Crystal & Symmetry & Case & Theory & Result \\
\hline
In$_2$GaAl$_2$P$_5$ (0 1 0) & Cm & t$_{film}$ = 8.0 Å & HSE06@PBE & electron affinity 3.79 eV \\
LaNiZn (10$\bar{1}$0) & P$\bar{6}$2m & t$_{film}$ = 18.5 Å & DFT-PBEsol & surface energy 1.30 J/m² \\
GeSi$_2$N$_4$ & I$\bar{4}$2d & - & DFT-PBEsol & lattice constant a 6.543 Å; lattice constant c 6.635 Å; density 4.322 g/cm³; mean distance to the nearest neighbour 1.759 Å; mean distance from Ge to its 4 nearest neighbours 1.850 Å \\
monoclinic cesium hydrogen sulfate & - & substitutional P impurity at the O site (site 3 of 4), site fraction 1/16 & SevenNet-0 (machine-learned potential) & substitution energy 4.47 eV \\